DFT results

EAM (force field) run on L12 AuAg₃ (Pm-3m) finished: volume = 17 Å³/atom
PBEsol run on Ag1 Ir2 Mg3 (P4/mmm) finished: density of states within about 0.2 eV of the Fermi level = 0.328 states/eV per atom, shear modulus (Hill average) = 54.71 GPa, Young's modulus (Hill average) = 142.2 GPa, elastic constant C11 = 158.3 GPa, elastic constant C12 = 112.5 GPa, elastic constant C13 = 89.25 GPa
PBEsol run on Ag7 Ba3 Pd2 (C2/m), neutral Pd monovacancy, 36-atom simulation cell finished: mean outward shift of the defect site's first shell of neighbours = -0.018 Å, largest shift of a host atom = 0.101 Å
r2SCAN+D3(BJ) run on zinc-blende GaP (F-43m), Ag substituting for Ga, 1 in 27 (remark: doubtful: the moment doesn't fit the electron count, so bands are partly filled on this k-mesh) finished: net spin moment of the cell = 1.25 μB, largest spin moment on one atom = 0.140 μB
SCAN+rVV10 run on Ba2 In4 Ir1 Pd1 (Amm2) finished: density of states within about 0.2 eV of the Fermi level = 0.440 states/eV per atom
PBEsol run on SrS6 (C2/c) finished: bulk modulus = 15 GPa
PBEsol run on W5MoN6 (P3m1), Ta substituting for W (site 5 of 5), 1 in 20 finished: density of states within about 0.4 eV of the Fermi level = 0.657 states/eV per atom
HSEsol run on Cu1 O2 Sc1, (11-20) slab, around 10 angstroms thick, outermost scandium swapped out for indium finished: computed smallest direct gap = 2.099 eV